Calculated properties

1. non-crystalline Ga-Zn oxide of metal composition Ga:Zn = 1:1, Ga atom (bonded to 4 O at 1.83 to 1.90 Å), quenched, defect-free, sample ID 8: r2SCAN with semicore states (remark: such values missed their lab check; a learned potential made the glass; the sign means little, as η is near 1) quadrupole coupling C_Q of ⁷¹Ga 14.8 MHz
2. ZrO₂, polar orthorhombic phase (Pca21), (101)-oriented layer strained biaxially by +3%, whole-crystal polarization flip where former spacer layers turn polar and former polar layers turn into spacers: LDA (remark: the same calculation in r2SCAN+rVV10 missed its lab check; real films switch at far lower fields) intrinsic coercive field from the path's steepest slope (forward) 4.1 MV/cm, intrinsic coercive field from the path's steepest slope (backward) 3.9 MV/cm